Calculated properties

NHNH_ad → 2 NH_ad on Ir(211); RPBE//rev-vdW-DF2; activation barrier from the adsorbed reactant 1.45 eV; energy of the transition state relative to the gas-phase reactant -0.87 eV
W(C₂H₅)F₂* dissociation to W(C₂H₅)F* + F* at the (110) surface of tungsten; rev-vdW-DF2 (remark: this method missed its lab check); activation barrier from the adsorbed reactant 0.34 eV
the reaction MoO(NH3)(OH)* → MoO(H2O)(NH2)* on Mo/N-terminated β-Mo2N(001); optB88-vdW//rev-vdW-DF2 (remark: the same calculation in rev-vdW-DF2 missed its lab check; only an estimate, as no saddle converged); activation barrier from the adsorbed reactant 1.38 eV
surface reaction Ta(CO)₂_ads → Ta(CO)_ads + CO_ads on Al₃Ta(110), Al termination; r2SCAN+rVV10//rev-vdW-DF2 (remark: the same calculation in rev-vdW-DF2 missed its lab check); activation barrier from the adsorbed reactant 1.53 eV
SiHCH₂CHCH₂* → CH₂CHCH₂* + SiH* reaction on silicon-terminated PtSi(011) (axes b < a < c); optB88-vdW//rev-vdW-DF2 (remark: the same calculation in rev-vdW-DF2 missed its lab check; the saddle has no imaginary mode on a rigid slab); activation barrier from the adsorbed reactant 0.58 eV
Mo(PF₂)(PF₃)₃(a) → Mo(PF₃)₃(a) + PF₂(a) on the molybdenum (110) surface; optB88-vdW//rev-vdW-DF2 (remark: the same calculation in rev-vdW-DF2 missed its lab check); activation barrier from the adsorbed reactant 0.65 eV
the reaction AlH(N(CH3)2)* → Al(N(CH3)2)* + H* on Al/Ni-terminated NiAl(110); rev-vdW-DF2 (remark: this method missed its lab check); activation barrier from the adsorbed reactant 0.31 eV
dissociation of adsorbed RuO₄ into adsorbed RuO₃ and O on NH-precovered Ru(0001) (7.9 NH per nm²), 1.02 nm² cell; optB88-vdW//rev-vdW-DF2 (remark: the same calculation in rev-vdW-DF2 missed its lab check on clean surfaces' barriers; the layer rearranges into a higher form than its reference, and a lower one may exist; an adsorbed state may be short-lived; the top lies below the separated reactants or products); activation barrier from the adsorbed reactant -0.04 eV
the reaction Mo(C6H6)* → Mo(cyclo[CCHCHCHCHCH])* + H* on Si-terminated tetragonal MoSi2(112) precovered with 9.7 Si per nm², 1.24 nm² cell; rev-vdW-DF2 (remark: this method missed its lab check on clean surfaces' barriers; the surface itself rearranges; the layer rearranges into a lower form than its reference; the layer has a lower arrangement that the search missed; the barrier may be far too high, as the path may not begin at the reactant's lowest pose; counts from the reactant's rearranged layer; the top may be too high, as its layer is in a higher form than the reactant's; the barrier may be too low, as DFT didn't follow the whole path); activation barrier from the adsorbed reactant 2.29 eV; reverse activation barrier from the separately adsorbed products 2.00 eV
PF₂* dissociation to PF* + F* at the (111) surface of rhodium; rev-vdW-DF2 (remark: this method missed its lab check); activation barrier from the adsorbed reactant 0.80 eV
reaction Sc(cyclo[C(CH2)CHCHCHCH])(MeCp)* → Sc(MeCp)* + cyclo[C(CH2)CHCHCHCH]* on Al/Sc-terminated Al3Sc(111); rev-vdW-DF2 (remark: this method missed its lab check; DFT didn't follow the whole path); activation barrier from the adsorbed reactant 0.64 eV
reaction SiN(CH3)2* → N(CH3)2* + Si* on Si-terminated IrSi(011) (axes b < a < c); RPBE//rev-vdW-DF2; activation barrier from the adsorbed reactant 0.11 eV
the reaction Al(N(CH3)2)2F* → Al(N(CH3)2)2* + F* on Al/Co-terminated CoAl(110); rev-vdW-DF2 (remark: this method missed its lab check); activation barrier from the adsorbed reactant 0.92 eV; energy of the transition state relative to the gas-phase reactant -1.66 eV
the reaction Hf(N(CH3)2)(Cp)* → Hf(Cp)* + N(CH3)2* on Si-terminated HfSi(210) (axes b < c < a); optB88-vdW//rev-vdW-DF2 (remark: the same calculation in rev-vdW-DF2 missed its lab check); activation barrier from the adsorbed reactant 1.61 eV
cyclo[CCCHCHCH]* → CHCHCHCC* on the Si-terminated (111) slab of CoSi₂; r2SCAN+rVV10//rev-vdW-DF2 (remark: the same calculation in rev-vdW-DF2 missed its lab check); activation barrier from the adsorbed reactant 1.63 eV
reaction CH₃C(CH₃)CH₃* → CH₃C(CH₂)CH₃* + H* on Ru/Si-terminated CsCl-type RuSi(110); r2SCAN+rVV10//rev-vdW-DF2 (remark: the same calculation in rev-vdW-DF2 missed its lab check); activation barrier from the adsorbed reactant 0.55 eV
reaction NiCp2* → Ni(cyclo[CCHCHCHCH])(Cp)* + H* on Ni-terminated δ-Ni2Si(100) (axes b < a < c); r2SCAN+rVV10//rev-vdW-DF2 (remark: the same calculation in rev-vdW-DF2 missed its lab check); activation barrier from the adsorbed reactant 1.00 eV; energy of the transition state relative to the gas-phase reactant -0.61 eV
reaction AlH(Cp)* → AlH* + (Cp)* on Al-terminated γ-TiAl(110); r2SCAN+rVV10//rev-vdW-DF2 (remark: the same calculation in rev-vdW-DF2 missed its lab check; the slab's lower magnetic state isn't used); activation barrier from the adsorbed reactant 0.59 eV
cleavage of chain-like *C6 into *CCCC and *C2 on the Al-terminated (100) facet of RuAl, chain-C6: a chain of bare carbon atoms; optB88-vdW//rev-vdW-DF2 (remark: the same calculation in rev-vdW-DF2 missed its lab check); activation barrier from the adsorbed reactant 1.58 eV
reaction Ti(CH3CH(CH3)O)2(NH3)* → Ti(CH3CH(CH3)O)(NH3)* + CH3CH(CH3)O* on N/Ti-terminated TiN(100); r2SCAN+rVV10//rev-vdW-DF2 (remark: the same calculation in rev-vdW-DF2 missed its lab check); activation barrier from the adsorbed reactant 1.50 eV
reaction Ti(N(CH3)2)2* → Ti(CH3NCH2)(N(CH3)2)* + H* on Si/Ti-terminated C54-TiSi2(131) (axes a < b < c); optB88-vdW//rev-vdW-DF2 (remark: the same calculation in rev-vdW-DF2 missed its lab check); activation barrier from the adsorbed reactant 0.55 eV
reaction NiCp2* → Ni(Cp)* + (Cp)* on Ni/Si-terminated NiSi(111) precovered with 1.9 (Cp) per nm², 1.54 nm² cell; optB88-vdW//rev-vdW-DF2 (remark: the same calculation in rev-vdW-DF2 missed its lab check on clean surfaces' barriers; DFT didn't follow the whole path); activation barrier from the adsorbed reactant 1.32 eV
loss of one H atom from adsorbed CH₃ to the surface, forming CH₂* and H*, on Si-terminated NbSi₂(101̄2); RPBE//rev-vdW-DF2 (remark: the barrier may be too low, as DFT didn't follow the whole path); activation barrier from the adsorbed reactant 0.93 eV
loss of one Br atom from adsorbed SiBrCl₂ to the surface, forming SiCl₂* and Br*, on Si-terminated Mo₃Si(110); RPBE//rev-vdW-DF2; activation barrier from the adsorbed reactant 0.32 eV
the reaction Ni(cyclo[CCHCHCHCH])(NO)* → Ni(NO)* + cyclo[CCHCHCHCH]* on Ni(111); r2SCAN+rVV10//rev-vdW-DF2 (remark: the same calculation in rev-vdW-DF2 missed its lab check; a ligand is bound by another atom than usual; close to its periodic image, so may depend on the cell's size); activation barrier from the adsorbed reactant 1.16 eV